Calculations on an F atom (bonded to Si of the surface; F-surface Si 1.59 Å; one of 3 alike) of reacted SF6 (split into F2S (on N) and 4 × F (on Si)) on bare β-Si3N4(0001) (coverage 0.67 per nm²) with r2SCAN ΔSCF on r2SCAN+rVV10 geometries (remark: its lab check passed, but had no case like this; the surface is metastable, as it has a lower form; other products may be lower) yield an EB(F 1s) (adsorbate-free surface E_vac = 0, calibrated to one experimental line) of 691.52 eV.

With r2SCAN ΔSCF on r2SCAN+rVV10 geometries, we obtain for an F atom (in F5W; bonded to W; accepting 2 H bonds from N; one of 4 alike) of reacted WF6 (split into F5H2NW (with NH2 from the slab, on N) and F (on Al)) on AlN(101̄0) with one NH₂ on each surface Al atom and one H on each surface N atom (at a coverage of 1.08/nm²) (remark: its lab check passed, but had no case like this; other products may be lower) an EB(F 1s) (adsorbate-free surface E_vac = 0, calibrated to one experimental line) of 689.23 eV.